Computed values

HSE06 hybrid DFT gives substitutional nitrogen on the oxygen site with additional hydrogen in the vicinity of the amorphous Al<sub>2</sub>O<sub>3</sub>/bixbyite In<sub>2</sub>O<sub>3</sub>(001) interface (0.1 Å inside the bixbyite In<sub>2</sub>O<sub>3</sub> layer, measured from interface 1) (remark: one site in one model; includes a wider rearrangement of the stack; the passivant doesn't stay bonded at the defect; not checked against measurements) a binding energy (positive if bound) relative to interstitial H 7.3 Å into the bixbyite In2O3 (Fermi level at the VBM of bixbyite In2O3) of -0.21 eV.